First-principles data

crystal & system & method & remark & initial-state contribution to the Zn 1s binding energy shift from the average over Zn atoms in the defect-free film [eV] & initial-state chemical shift of the Zn 1s XPS binding energy from the same atom's defect-free value [eV] \\
\hline
a-InGaZnO$_4$ (cooling rate 270 K/ps) & Zn atom (bonded to 3 O; to 4 O without the defect; 1.91 Å from the defect) at an O vacancy holding one H (charge +1; as H on metal; the missing O was bonded to 1 In and 3 Zn; nearest metals Zn at 1.9 Å, Zn at 2.3 Å, In at 2.6 Å, Zn at 2.9 Å and Ga at 3.2 Å) & DFT (r2SCAN) & not checked against measurements; a learned potential made the glass; includes a lasting rearrangement of the glass; without the cell's charged background, about 0.2 eV higher per unit of positive charge; with the core hole its sign may differ & 0.54 & 0.73 \\